Computed values

1. elementary step Al(CH3)3Cl* + ScCl2* → Al(CH3)2Cl* + Sc(CH3)Cl2* on Al/Sc-terminated Al3Sc(111): harmonic transition-state theory on RPBE//rev-vdW-DF2 (remark: an adsorbate has partly split; the saddle is only one stage's, and another may be higher; DFT didn't follow the whole path) log₁₀(k1/s⁻¹), forward step, per site with θ = 1 for each adsorbed reactant, T = 200 °C 10.4, log₁₀(k1/s⁻¹), forward step, per site with θ = 1 for each adsorbed reactant, T = 300 °C 10.7, log₁₀(k1/s⁻¹), forward step, per site with θ = 1 for each adsorbed reactant, T = 400 °C 11.0
2. 4H-carborundum (P63mc), Sc atom occupying a Si lattice site (ScSi), on the 2a site with 4 C neighbours at a mean 1.88 Å, with the pure elements as reservoirs: rev-vdW-DF2 with HSE06 band edges (remark: not checked against measurements) formation energy with the Fermi level at midgap 1.91 eV, favored charge state for the Fermi level at the gap center -1 e
3. aqueous [Ru(C4H5O6)(H2O)4]²⁺, octahedral, doublet, ligand bound by 1 alcohol O and 1 carboxyl O, protonated at alcohol O and carboxyl O ×2; ligand, in any protonation state: L-tartrate: ωB97M-V/SMD//B3LYP-D4 with no outer waters HOMO energy -9.826 eV, E(LUMO) (may correspond to a diffuse state) -1.007 eV, ΔG_solv (implicit solvent) -889.6 kJ/mol, molecular dipole moment referenced to the center of mass 11.00 D
4. amorphous In-Ga-Zn oxide (In:Ga:Zn = 4:2:3), In atom (bonded to 6 O at 2.10 to 2.46 Å), defect-free, quenched sample 2: r2SCAN (remark: such values missed their lab check, which had only other elements; a learned potential made the glass) indium-115 quadrupolar coupling C_Q -206 MHz, η (EFG) 0.64
5. α-PbO2-type TiO2 with 2 In for Ti and 2 Cl for O in 8 formula units, lowest arrangement found, stress-free, space group P-1: HSE06 on r2SCAN+rVV10 geometries (remark: not checked against measurements; the α-PbO2-type cell is partly reconstructed; the α-PbO2-type cell's phonons weren't tested) computed energy band gap 4.14 eV
6. free-standing (101) slab of nonpolar orthorhombic (Pbcn) Hf0.5Zr0.5O2 with 8 cation layers, indexed on a 4.9 × 5.7 × 5.2 Å cell, Hf and Zr in alternate planes, bare: r2SCAN+rVV10 (remark: not checked against measurements; it may have no barrier to the lower form; only metastable) surface energy σ (mean of both faces) 1.80 J/m², E − E(bulk monoclinic P21/c) 706.0 meV per cation, ΔE above the lowest-energy configuration found for the same film 9 meV per cation, magnitude of the vacuum-level step across the film 0.92 eV
7. free-standing (-111) slab of monoclinic (P21/c) ZrO2 with 6 cation layers, bare, doped with 1 Sr for Zr and 1 O vacancy per 44 Å² cell, dopants in the outermost cation layer: r2SCAN+rVV10 (remark: not checked against measurements) mean Sr ECoN 5.0, avg. bond length (Sr) 2.436 Å, average q_Bader(Sr) 1.64 e, shortest Sr–V_O distance 1.95 Å, mean bond-vector change far from the dopant atoms 0.00 Å
8. gas-phase dissociative ionization e⁻ + MgHEt → MgH⁺ + C2H5 + 2 e⁻: PBE0-D3(BJ)//ωB97X-D3(BJ) (remark: not checked against measurements) thermochemical threshold at 0 K 9.29 eV
9. D022 HfGa3 (I4/mmm): PBEsol (remark: not checked against measurements) ρ₀λ product along a (constant mean free path approximation) 14.3 ×10⁻¹⁶ Ω m², ρ₀λ product along c (constant mean free path approximation) 16.1 ×10⁻¹⁶ Ω m², ρλ averaged over directions at constant λ 14.9 ×10⁻¹⁶ Ω m²
10. SiH3SiHSiH3(ads) on CoSi2(111) (Si-term., 6.3 CH2CHCH2/nm² preadsorbed), 1.12 nm² cell: RPBE//rev-vdW-DF2 (remark: the same calculation in rev-vdW-DF2 missed its lab check on clean surfaces; the surface itself rearranges; an adsorbed state may be short-lived; the search may have missed a lower arrangement of the layer) formation energy with SiH4(g) and H2(g) as reference states 1.85 eV
11. planar-constrained hexagonal h-GaN with 4.17% of the cations replaced by B, clamped to the wurtzite phase's (0001) plane at -1% biaxial strain, one quasi-random Ga46B2N48 cell: PBEsol (remark: not checked against measurements) film energy relative to the wurtzite-type film 560.2 meV per formula unit
12. Sn-doped Pbcn HfO2 (25 cat.% Sn), stress-free, one quasi-random Hf24Sn8O64 cell: PBEsol (remark: not checked against measurements) computed energy band gap (counting any defect levels) 3.65 eV
13. β-Si3N4 (P63/m), Fe on Si's site, charge -2, spin 2, about Cs symmetry, nucleus: Fe with 4 N at 1.95 to 1.97 Å, part of the defect and with the most spin: r2SCAN on HSE06 geometries atomic spin population (Voronoi partitioning) 3.488 electrons
14. dissociative electron capture by gaseous CHClI2 to give CClI2 + H⁻: ωB97M-V//ωB97X-D3(BJ) (remark: not checked against measurements) thermochemical threshold at 0 K 3.14 eV
15. HfCp2Me2 adsorbed on amorphous SiO2 with 2.1 OSiMe3 and 2.1 OH per nm², coverage 0.69 per nm², intact: r2SCAN+rVV10 (remark: one small patch, and a learned potential made the glass; the surface is metastable, as it has a lower form) min. nonbonded d(Hf···H), Hf in adsorbate, H in surface 3.63 Å, largest change in Hf–C bond distance upon adsorption -0.021 Å
16. wurtzite Ga0.75Sc0.25N with B on 2.08% of the cation sites, stress-free, one quasi-random Ga35Sc12BN48 cell, single domain: r2SCAN+rVV10 (remark: this method missed its lab check) piezoelectric modulus d33 9.0 pm/V, piezoelectric modulus d31 -3.6 pm/V, piezoelectric modulus d15 -3.0 pm/V, substrate-clamped piezoelectric response d33,f along c 5.70 pm/V
17. 2×1-reconstructed (100) face of silicon with one hydrogen atom chemisorbed on every dimer atom, band of the Si-H stretch of SiH bonded to three Si (3 modes per cell) at the reacting site after the step Si-H* + SiCl4 → Si-SiCl3* + HCl, 1.2 nm² cell: rev-vdW-DF2 (remark: the product may have lower forms) intensity-weighted centroid of the harmonic frequencies 2110 1/cm
18. cubic boron monophosphide, Mo atom occupying a B lattice site (MoB), charge +1, 2 unpaired electrons, no free-carrier scattering, 1e20 defects/cm³: PBEsol (partly with r2SCAN force constants) + T-matrix and Boltzmann transport (remark: the same calculation in r2SCAN missed its lab check on dopants that give free carriers; leaves out scattering by the defect's spin or reorientation; from a small supercell, whose images affect the defect strongly) κL at 200 K 179 W/(m·K), κL at 400 K 101 W/(m·K), κL at 600 K 76.9 W/(m·K)
19. gaseous WSF3⁻, anion of: trifluorosulfidotungsten: ωB97M-V//ωB97X-D3(BJ) ground state multiplicity M 1
20. reaction RhF2(NH2)(g) → RhF(NH2)(g) + F(g): B2GP-PLYP-D3(BJ)//ωB97X-D3(BJ) (remark: not checked against measurements; a ground state's spin is unsure) BDE(0 K) 3.44 eV
21. a-InZnO (In:Zn = 1:2), In atom (neighbours O at 2.05, 2.05, 2.08 and 2.10 Å; nearest metal Zn at 3.06 Å; 2.52 Å from the defect) at an O vacancy (charge +1; the missing O was bonded to 4 In; nearest metals In at 1.9 Å, In at 2.0 Å, In at 2.5 Å, Zn at 2.9 Å and In at 3.0 Å): r2SCAN (remark: a learned potential made the glass; it may ionize in a larger cell; this form is never the stable one in HSE06) atomic s spin population ρs in the PAW sphere 0.001 electrons, l = 1 projected spin population in the atom's PAW augmentation sphere -0.001 electrons, d contribution to the atomic spin moment inside the PAW sphere 0.001 electrons
22. amorphous InGaZnO4 with a low mass density of 5.24 g cm⁻³, O atom (bonded to 2 In, 1 Ga and 1 Zn; to 1 In, 1 Ga and 2 Zn without the defect; 2.43 Å from the defect) at an O vacancy (charge +2; the missing O was bonded to 2 In and 1 Zn; nearest metals In at 2.0 Å, In at 2.1 Å, Zn at 2.3 Å, Ga at 3.1 Å and Zn at 3.2 Å): r2SCAN (remark: not checked against measurements; a learned potential made the glass; includes a lasting rearrangement of the glass; without the cell's charged background, about 0.2 eV higher per unit of positive charge; with the core hole its sign may differ) initial-state O 1s binding energy relative to the average for oxygen in the defect-free film 0.38 eV, change in the atom's initial-state O 1s binding energy on introducing the defect 0.83 eV
23. low-k organosilicate glass (SiCOH) with a 1:3 CH3:Si ratio (Si30C10O55H30 supercell), reaction Si-O + H2 → Si-H + H-O of one molecule with one Si-O bond, at one 1.63 Å bond picked for a low product, with the attacked Si bonded to 3 O and 1 C, and the leaving O to 2 Si at an angle of 145° to the bond, with the molecule beside it, before it reacts: r2SCAN+rVV10 (remark: the glass is a bond-switching model) Si(attacked)–O(leaving) distance 1.63 Å, d(Si–H) between the attacked atom and the attacking atom from the molecule 3.87 Å, distance d(H–H) between the molecule's attacking atom and the atom being transferred 0.74 Å, distance between the leaving O and the transferred H 2.86 Å
24. Sb on Ga's site in free-standing monolayer GaSe: dielectric-dependent range-separated hybrid r2SCAN (remark: such values missed their lab check) charge-state transition level (+2/+1) referenced to the VBM 0.65 eV, charge-state transition level (+2/+1) under the CBM 3.09 eV, ε(+2/+1) vs. vacuum -6.14 eV, charge-state transition level (+1/0) referenced to the VBM 1.30 eV, charge-state transition level (+1/0) under the CBM 2.44 eV, ε(+1/0) vs. vacuum -5.50 eV
25. reaction Ru(Me-amd)* + H* → Ru* + HMe-amd* on Al-terminated RuAl(100), HMe-amd: N,N'-dimethylacetamidine, Me-amd: N,N'-dimethylacetamidinate: optB88-vdW//rev-vdW-DF2 (remark: this method puts whole depositions too far uphill) reaction energy with each species adsorbed separately -0.16 eV
26. single-layer WSe2 with an amorphous HfO2 overlayer, O atom (bonded to 5 Hf at 2.06 to 2.69 Å; 4.1 Å into the amorphous HfO2 from the interface) in a stack: PBEsol ΔSCF on HSE06+D3(BJ) geometries (remark: atoms' shifts narrowly missed their lab check; one small model of the interface) O 1s core-electron binding energy shift (ΔCEBE), with the a-HfO2 interior average set to zero 0.02 eV, initial-state (IS) term of the O 1s core-level shift (CLS) with the mean line inside the amorphous HfO2 taken as zero 0.06 eV, final-state term of ΔEB(O 1s) relative to the mean line inside the a-HfO2 -0.04 eV
27. Cr on Mo's site in free-standing monolayer MoSi2N4: rev-vdW-DF2 (remark: such values missed their lab check) charge-state transition level (0/-1) referenced to the VBM 1.90 eV, charge-state transition level (0/-1) under the CBM -0.14 eV, ε(0/-1) vs. vacuum -3.68 eV
28. wurtzite aluminium nitride (P63mc), P atom occupying a N lattice site (PN), charge +1, spin 1/2, about C3v symmetry, nucleus: Al with 4 N at 1.86 to 1.92 Å, 4.79 Å from the atom with the most spin, mean of 3 alike: r2SCAN on HSE06 geometries atomic spin population (Voronoi partitioning) 0.006 electrons
29. surface-hydroxylated anatase TiO2(001) (4.7 OH_t/nm²), surface Ti atom (bonded to 6 O; 1.5 Å below the adsorbate-free surface's top heavy atom) beside the adsorbed product of the step O-H* + MoO2Cl2 → O-MoO2Cl* + HCl, coverage 0.78 per nm²: PBEsol ΔSCF on r2SCAN+rVV10 geometries (remark: its lab check passed, but had no case like this; the real surface's full reconstruction is left out; the product may have lower forms; less sure for a transition metal in a compound) Ti 2p3/2 core-level shift with respect to the substrate line -0.05 eV
30. polar orthorhombic (Pca21) HfO2 with Al on 6.25% of the cation sites and V on 6.25% of the cation sites, stress-free, one quasi-random Hf28Al2V2O64 cell: HSE06 (remark: not checked against measurements; the polar phase is strongly distorted) a lattice parameter 5.338 Å, unit-cell dimension along the b axis 4.971 Å, lattice parameter c 5.052 Å
31. gas-phase reaction TiCl3I → TiCl3 + I: PBE0-D3(BJ) length of the Ti-I bond to the dissociating ligand before dissociation 2.532 Å, total WMBO to the leaving ligand 1.17, relaxed force constant of the breaking bond 180 N/m, QTAIM charge of the leaving ligand in the reactant -0.41 e, bond snapping energy (electronic, unrelaxed fragments) 286 kJ/mol
32. reaction GeOCl⁺(g) → GeCl⁺(g) + O(g): ωB97M-V//ωB97X-D3(BJ) (remark: not checked against measurements) energy of dissociation at 0 K 1.73 eV